compound  symmetry  method  result
RbCeCoS3  Cmcm, #63  r2SCAN+rVV10  site moments (Ce) -0.61 μB; site moments (Co) 2.18 μB
ScVFe2  P4/mmm  r2SCAN meta-GGA  site moments (Sc) -0.49 μB; site moments (V) -1.62 μB; site moments (Fe) 2.44 μB
CsPbPdCl6  C2, #5  r2SCAN+rVV10  site moments (Pd) 0.53 μB
La4NiCl5  Immm, #71  r2SCAN+rVV10  site moments (Ni) 0.10 μB